First-principles data

Within PBEsol, a (10-10)-oriented surface of Au3Ag3Ga in #176 (13.1 Å film) is found to have a γ_surf of 1.06 J/m².
Within r2SCAN+SOC, a neutral Cu self-interstitial in K2Y4Cu4Se9 in #12 (38-atom cell, from the pure elements) (remark: doubtful: it includes the strain energy of another functional's geometry) is found to have a formation energy E_f of 1.61 eV.